Computed values

* 2H-MnBaO3 (P63/mmc, #194): r²SCAN calculated band gap 2.70 eV
* LaTiSbO6 (P312): r²SCAN calculated band gap 3.47 eV
* FeNiIO6 (P42nm, #102): r²SCAN+U calculated band gap 1.76 eV
* KRbS (Pnma, #62): HSE06 calculated band gap 3.29 eV
* TlK4I5 (I4/m, #87): r²SCAN+rVV10 calculated band gap 3.73 eV
* TcN2Cl4 (I4/m, #87): r²SCAN+rVV10 calculated band gap 0.49 eV
* K2Li4UO6 (P-3m1): HSE06 calculated band gap 4.01 eV
* ScOF (I41md, #109): HSE06 calculated band gap 6.48 eV
* Ta2SeI6 (P-1): HSE06 calculated band gap 1.15 eV
* Si4BC4S (P3m1, #156), start: r²SCAN: GW (G₀W₀@r²SCAN) calculated band gap 2.32 eV
* Li2RhF7 (P42/m): PBE calculated band gap 0.00 eV
* tetragonal Heusler MnRh2Sb: PBE calculated band gap 0.00 eV
* SiBO3F (R3): HSE06 calculated band gap 8.25 eV
* NiMnTeO6 (P42nm): HSE06 calculated band gap 1.79 eV
* FeTaAs (Pnma, #62), no spin: r²SCAN calculated band gap 0.00 eV
* Ca3AsHCl2 (P4/mmm, #123): HSE06 calculated band gap 2.84 eV